Computed values

Task: estimate the r²SCAN+rVV10 result for a surface Ni atom (bonded to 4 Si, and to Cl of the adsorbate; 0.2 Å above the adsorbate-free surface's top heavy atom) beside reacted SiMe2Cl2 (split into C2H6ClSi (on Ni and Si) and Cl (on Si)) on pristine (010) facet of Pnma NiSi (smallest lattice constant b) (0.89 nm⁻² coverage) (remark: the thin slab distorts; the surface is metastable, as it has a lower form; other products may be lower).
Answer: shortest bond length Ni-Si 2.22 Å, longest bond length Ni-Si 2.34 Å and bond length Ni-Cl (to the adsorbate) 2.42 Å